First-principles data

PBEsol ΔSCF on r2SCAN geometries run on amorphous HfO2 between TaN(001) electrodes, Ta atom (bonded to 6 N at 2.18 to 2.29 Å and 2 Ta at 2.75 to 2.80 Å; 2.0 Å into the electrode from the electrode's outer plane) in a stack (remark: atoms' shifts narrowly missed their lab check; one small model of the interface) finished: ΔE_B(Ta 4f) relative to TaF5 vapor (solid referred to the Fermi level, vapor to the vacuum level) = -11.58 eV, Ta 4f binding energy shift relative to the average peak position in the electrode interior = -0.24 eV, initial-state ΔBE(Ta 4f) vs. mean line in the electrode interior = -0.30 eV, final-state component of the Ta 4f CLS (vs. mean line in the electrode interior) = 0.06 eV